formula	symmetry	system	theory	result
(211) BaSiP$_2$ surface	I$\bar{4}$2d, No. 122	-	r2SCAN	surface energy σ 0.7 J/m^2
NaHgIn	Pnma, No. 62	-	r2SCAN, with independent particles	film k at 365 nm 3.04; film n at 365 nm 1.33
Tb2PtCu	P21/m	-	r2SCAN	intrinsic resistivity at 300 K 26 uOhm cm
Sr$_3$As$_4$	Fdd2, No. 43	-	Boltzmann equation in r2SCAN+rVV10	fractional contribution of intermode tunnelling to κ$_{ph}$ at T = 300 K from the phonon Boltzmann equation in r2SCAN 8.56 %; lattice thermal conductivity anisotropy ratio κ$_{max}$/κ$_{min}$ at 300 K (BTE, r2SCAN) 1.16; worst-direction phonon thermal conductivity k$_{ph}$ at 300 K (Boltzmann transport, r2SCAN) 1.69 W m⁻¹ K⁻¹; mean relative phonon linewidth at 300 K (dispersion-corrected r2SCAN) 1.6 %; mean phonon thermal conductivity κ$_{ph}$ at 300 K calculated using r2SCAN with van der Waals corrections 1.84 W m⁻¹ K⁻¹
PmHg$_2$Te	Cmcm, No. 63	-	phonons alone in r2SCAN, at 300 K	electronic mean free path ℓ at T = 300 K calculated with r²SCAN 3.6 nm
NiZnAl$_4$	I4/mcm, No. 140	spin-orbit: if heavy	phonons alone in r2SCAN, at 300 K	resistivity due to electron-phonon scattering at 300 K 16.38 uOhm cm; 300 K mean free path of conduction electrons 9.6 nm
(21$\bar{3}$4) Y$_3$MoO$_6$ surface	R$\bar{3}$, No. 148	-	r2SCAN+U	surface energy σ 1.4 J/m^2
Ag$_2$HgGeSeS$_3$	Pmn2$_1$, No. 31	-	r2SCAN	elastic shear modulus 15 GPa; Young's modulus 40 GPa
SrZnO$_2$	Pnma, No. 62	-	Boltzmann equation in r2SCAN	fractional contribution of intermode tunnelling to κ$_{ph}$ at T = 300 K from the phonon Boltzmann equation in r2SCAN 6.28 %; lattice thermal conductivity anisotropy ratio κ$_{max}$/κ$_{min}$ at 300 K (BTE, r2SCAN) 1.67; worst-direction phonon thermal conductivity k$_{ph}$ at 300 K (Boltzmann transport, r2SCAN) 3.90 W m⁻¹ K⁻¹; average phonon broadening relative to mode frequency at 300 K from the BTE with the r2SCAN functional 2.70 %; directionally averaged lattice contribution to the thermal conductivity at 300 K (DFT, r2SCAN) 5.23 W m⁻¹ K⁻¹
TiSnO4	P-421m	-	r2SCAN	theoretical energy band gap 2.2 eV
Tm6Cu16Al7	Fm-3m	-	r2SCAN	fraction of the positive contribution to thermal expansion canceled by modes with negative Grüneisen parameters at 300 K (r2SCAN) 0.00 %; fully quasi-harmonic mean linear thermal expansivity at T = 300 K computed with r2SCAN 14.3 ppm/K; estimated high-temperature thermal pressure coefficient (r2SCAN) 4.47 MPa/K
BaMnPF	P4/nmm, No. 129	-	r2SCAN	largest atomic magnetic moment 3.85 Bohr magnetons; μ$_{0M}$ 0.00 T; energy of the lowest non-ferromagnetic order relative to the ferromagnetic state -499 meV per magnetic atom